Simulation summary

As substituting for Si at the coincidence interface of Si-terminated CoSi2(111) with two sheets of graphene, most stable site, one solute atom per 1.10 nm², matched at 3:7 surface cells, rotated by 10.9°, graphene strained by 0.1% and 0.1% by r2SCAN+rVV10 (remark: an idealized interface, with no sites tried inside the graphene) -> solute-to-nearest-Co distance for the As solute 2.32 Å, solute-to-nearest-Si distance for the As solute 2.73 Å, Bader charge of the As solute -0.15 e, site volume of the As solute from Voronoi tessellation 20.1 Å³
substitutional As on the Si site at the Si-terminated CoSi₂(111)/β-Si₃N₄(0001) coincidence interface, ground-state solute site, one solute per 0.49 nm² of interface, lattice-matched at 4:1 surface cells with a 0° twist, Si₃N₄ strained by -1.2% and -1.2% by r²SCAN (remark: an idealized interface, with no sites tried inside the Si3N4) -> solute-to-nearest-Co distance for the As solute 2.29 Å, solute-to-nearest-Si distance for the As solute 2.75 Å, Bader charge of the As solute -0.22 e, site volume of the As solute from Voronoi tessellation 14.6 Å³